{"compound": "intermetallic CaLaNi", "space_group": "#62", "system": "double counting: fixed, bands: r2scan, kelvin: 600", "method": "r²SCAN+DMFT at 600 K with a fixed double counting, paramagnetic", "band gap of the paramagnetic state from DMFT [eV]": 0.0, "DMFT mass enhancement 1/Z": 1.04, "largest PM-state long-lived site magnetic moment along one axis calculated with DMFT [μB]": 0.04, "highest DMFT-calculated instantaneous local moment along the quantization axis [μB]": 0.95}
{"compound": "tetragonal O7Ru2Sr3", "system": "double counting: following, bands: r2scan, kelvin: 600", "method": "r²SCAN+DMFT at 600 K, paramagnetic", "band gap of the paramagnetic state from DMFT [eV]": 0.0, "largest PM-state long-lived site magnetic moment along one axis calculated with DMFT [μB]": 1.16, "highest DMFT-calculated instantaneous local moment along the quantization axis [μB]": 1.81}
{"compound": "V2Cr2C3", "space_group": "Cmcm", "system": "double counting: fixed, bands: r2scan, kelvin: 600", "method": "r²SCAN+DMFT at 600 K with a fixed double counting, paramagnetic", "band gap of the paramagnetic state from DMFT [eV]": 0.0, "DMFT mass enhancement 1/Z": 1.27, "DMFT Sommerfeld coefficient per mole of formula units [mJ/(mol K²)]": 13.1, "largest PM-state long-lived site magnetic moment along one axis calculated with DMFT [μB]": 0.25, "highest DMFT-calculated instantaneous local moment along the quantization axis [μB]": 1.92}
{"compound": "intermetallic La3Ni2In3", "space_group": "#189", "system": "double counting: fixed, bands: r2scan, kelvin: 600", "method": "r²SCAN+DMFT at 600 K with a fixed double counting, paramagnetic", "band gap of the paramagnetic state from DMFT [eV]": 0.0, "DMFT mass enhancement 1/Z": 1.07, "largest PM-state long-lived site magnetic moment along one axis calculated with DMFT [μB]": 0.03, "highest DMFT-calculated instantaneous local moment along the quantization axis [μB]": 0.97}
{"compound": "ScMn6Ge6", "space_group": "P6/mmm", "method": "r²SCAN+DMFT at 600 K with a fixed double counting, paramagnetic", "band gap of the paramagnetic state from DMFT [eV]": 0.0, "highest DMFT-calculated instantaneous local moment along the quantization axis [μB]": 2.48, "largest PM-state long-lived site magnetic moment along one axis calculated with DMFT [μB]": 1.68}
{"compound": "intermetallic MnPd6Bi", "space_group": "#123", "method": "r²SCAN+DMFT at 600 K with a fixed double counting, paramagnetic", "band gap of the paramagnetic state from DMFT [eV]": 0.0, "highest DMFT-calculated instantaneous local moment along the quantization axis [μB]": 4.28, "largest PM-state long-lived site magnetic moment along one axis calculated with DMFT [μB]": 4.21}
{"compound": "titanium gallium antimonide Ti6GaSb", "space_group": "#200", "method": "PBEsol+DMFT at 600 K with a fixed double counting, paramagnetic", "band gap of the paramagnetic state from DMFT [eV]": 0.0, "DMFT mass enhancement 1/Z": 1.33, "DMFT Sommerfeld coefficient per mole of formula units [mJ/(mol K²)]": 36.3, "highest DMFT-calculated instantaneous local moment along the quantization axis [μB]": 1.69, "largest PM-state long-lived site magnetic moment along one axis calculated with DMFT [μB]": 0.31}
{"compound": "CoPt3", "space_group": "Pm-3m", "method": "r²SCAN+DMFT at 600 K with a fixed double counting, paramagnetic", "band gap of the paramagnetic state from DMFT [eV]": 0.0}
{"compound": "CGeTi3", "space_group": "#63", "method": "PBEsol+DMFT at 600 K with a fixed double counting, paramagnetic", "band gap of the paramagnetic state from DMFT [eV]": 0.0, "DMFT mass enhancement 1/Z": 1.17, "DMFT Sommerfeld coefficient per mole of formula units [mJ/(mol K²)]": 9.1, "highest DMFT-calculated instantaneous local moment along the quantization axis [μB]": 1.60, "largest PM-state long-lived site magnetic moment along one axis calculated with DMFT [μB]": 0.10}
{"compound": "intermetallic Zr4MnCu", "space_group": "#97", "system": "u: 6.1, double counting: fixed, bands: r2scan, kelvin: 600", "method": "r²SCAN+DMFT at 600 K with U = 6.1 eV and a fixed double counting, paramagnetic", "band gap of the paramagnetic state from DMFT [eV]": 0.0, "largest PM-state long-lived site magnetic moment along one axis calculated with DMFT [μB]": 1.49, "highest DMFT-calculated instantaneous local moment along the quantization axis [μB]": 2.44}
{"compound": "zirconium titanium silicide Zr3Ti2Si3", "space_group": "#193", "method": "r²SCAN+DMFT at 600 K with a fixed double counting, paramagnetic", "band gap of the paramagnetic state from DMFT [eV]": 0.0, "DMFT mass enhancement 1/Z": 1.14, "highest DMFT-calculated instantaneous local moment along the quantization axis [μB]": 1.61, "largest PM-state long-lived site magnetic moment along one axis calculated with DMFT [μB]": 0.17}
{"compound": "manganese vanadium germanide Mn2VGe", "space_group": "#225", "system": "j: 0.9, double counting: fixed, bands: r2scan, kelvin: 600", "method": "r²SCAN+DMFT at 600 K with J = 0.9 eV and a fixed double counting, paramagnetic", "band gap of the paramagnetic state from DMFT [eV]": 0.0, "largest PM-state long-lived site magnetic moment along one axis calculated with DMFT [μB]": 1.11, "highest DMFT-calculated instantaneous local moment along the quantization axis [μB]": 2.39}
{"compound": "titanium niobium carbide TiNb2C2", "space_group": "#12", "system": "double counting: fixed, bands: r2scan, kelvin: 600", "method": "r²SCAN+DMFT at 600 K with a fixed double counting, paramagnetic", "band gap of the paramagnetic state from DMFT [eV]": 0.0, "DMFT mass enhancement 1/Z": 1.10, "DMFT Sommerfeld coefficient per mole of formula units [mJ/(mol K²)]": 5.3, "largest PM-state long-lived site magnetic moment along one axis calculated with DMFT [μB]": 0.00, "highest DMFT-calculated instantaneous local moment along the quantization axis [μB]": 1.68}
{"compound": "Mn2Ga5", "space_group": "P4/mbm", "method": "PBEsol+DMFT at 600 K with a fixed double counting, paramagnetic", "band gap of the paramagnetic state from DMFT [eV]": 0.0, "highest DMFT-calculated instantaneous local moment along the quantization axis [μB]": 2.79, "largest PM-state long-lived site magnetic moment along one axis calculated with DMFT [μB]": 2.20}
{"compound": "Hf2Mo2C3", "space_group": "C2/m", "method": "PBEsol+DMFT at 600 K with a fixed double counting, paramagnetic", "band gap of the paramagnetic state from DMFT [eV]": 0.0, "DMFT mass enhancement 1/Z": 1.09, "DMFT Sommerfeld coefficient per mole of formula units [mJ/(mol K²)]": 7.5, "DMFT instantaneous local magnetic moment [μB]": 1.741, "long-time μ_loc (DMFT) [μB]": 0.11}
{"compound": "hafnium titanium carbide Hf5TiC6", "space_group": "#12", "method": "PBEsol+DMFT at 600 K with a fixed double counting, paramagnetic", "band gap of the paramagnetic state from DMFT [eV]": 0.0, "DMFT mass enhancement 1/Z": 1.01, "DMFT Sommerfeld coefficient per mole of formula units [mJ/(mol K²)]": 4.1, "highest DMFT-calculated instantaneous local moment along the quantization axis [μB]": 1.47, "largest PM-state long-lived site magnetic moment along one axis calculated with DMFT [μB]": 0.00}